Calculated properties

1. ZrSb in Cmcm: DFT-r2SCAN (remark: the magnetic order is undecided) site magnetic moment (max.) 0.08 Bohr magnetons, spontaneous magnetization 0.03 T, absolute value of the spin polarization at EF 29 %, min(E_non-FM) − EFM 0.0 meV per magnetic atom